Simulation summary

We ran LDA on potassium tetrabromopalladate(II) (K2PdBr4) [P4/mmm] and found that its mean electron effective mass is 0.70 electron masses. We ran PBE+D3(BJ) on a two-dimensional crystal of ordered MoS1.5Se0.5 [C2/m] (1L) and found that its mean electron effective mass is 0.54 electron masses. When SnGePI [Pmn2_1] is calculated with GLLB-SC (remark: doubtful), the mean electron effective mass is 0.29 electron masses. When strontium tellurite (SrTeO3) [P2_1/m] is calculated with r2SCAN, the mean electron effective mass is 1.22 electron masses. When ordered Si1.5Ge1.5N4 [R-3m] is calculated with PBE, the mean electron effective mass is 0.36 electron masses. When TiSi3O8 [Immm] is calculated with vdW-DF2, the mean electron effective mass is 1.65 electron masses. When Zn6Te3S2Se [P-4m2] is calculated with LDA, the mean electron effective mass is 0.11 electron masses. We ran PBE+D3(BJ) on InAlGa2O6 [R3] and found that its mean electron effective mass is 0.25 electron masses. When hexagonal perovskite rubidium nickel chloride is calculated with PBEsol, the mean electron effective mass is 2.72 electron masses. We ran PW91 on ScIn2Ga3N6 [Cm] and found that its mean electron effective mass is 0.14 electron masses. When a two-dimensional crystal of H2CdO2 [P-3m1] (4 layers thick) is calculated with PBE+D3(BJ), the mean electron effective mass is 0.29 electron masses. We ran PBE on ordered Cd0.2Zn0.8S [R3m] and found that its mean electron effective mass is 0.17 electron masses. We ran PBE on YInSc2Ga2N6 [C2] and found that its mean electron effective mass is 0.21 electron masses. We ran PBE+D3(BJ) on a two-dimensional crystal of ScBi2SbTe6 [Cm] (1L) (remark: doubtful) and found that its mean electron effective mass is 0.17 electron masses. We ran GLLB-SC on SnGeSi4 [Imm2] and found that its mean electron effective mass is 0.29 electron masses. When ordered BiSbSe0.75S0.75Te1.5 [Pm] is calculated with LDA (remark: doubtful: the gap is so narrow that the bands may be inverted), the mean electron effective mass is 0.20 electron masses. When ordered YTa0.5Nb0.5O4 [P1] is calculated with PBEsol, the mean electron effective mass is 1.44 electron masses. We ran PBEsol on beta-aluminum titanate and found that its mean electron effective mass is 2.45 electron masses. When Al4Ga2PAs2Sb3 [Pm] is calculated with PBE, the mean electron effective mass is 0.07 electron masses. We ran PBEsol on Hg4TiGeSe8 [C2] and found that its mean electron effective mass is 0.17 electron masses. When Ga4TeSeS2 [Pm] is calculated with PBE, the mean electron effective mass is 0.30 electron masses. When ordered LuAl0.5Ga0.5O3 [R3] is calculated with LDA, the mean electron effective mass is 0.37 electron masses. We ran BLYP+D3 on ZnPS3 [C2/m] and found that its mean electron effective mass is 0.30 electron masses. When a two-dimensional crystal of orthorhombic germanium monosulfide (3 layers thick) is calculated with GLLB-SC, the mean electron effective mass is 0.49 electron masses. When a sheet of 3R-MoSe2 [R3m] (2 layers) is calculated with PBE+D3(BJ), the mean electron effective mass is 0.68 electron masses. When CsKSiF6 [F-43m] is calculated with LDA, the mean electron effective mass is 0.52 electron masses. We ran PBEsol on Mg4Zn4Te5Se3 [Pm] and found that its mean electron effective mass is 0.11 electron masses. We ran rev-vdW-DF2 on ordered Sn0.5Ge0.5S0.5Se0.5 [P2_1/m] and found that its mean electron effective mass is 0.22 electron masses. When CdI2-type germanium diiodide is calculated with LDA, the mean electron effective mass is 0.27 electron masses. When ordered Sn0.5Ge0.5BiSbS4 [R3m] is calculated with rVV10, the mean electron effective mass is 0.26 electron masses. We ran rev-vdW-DF2 on ordered W0.25Mo0.75Te0.75S0.5Se0.75 [Pm] and found that its mean electron effective mass is 0.63 electron masses. We ran PBEsol on ordered K0.5Na0.5Ta0.5Nb0.5O3 [F-43m] and found that its mean electron effective mass is 0.39 electron masses.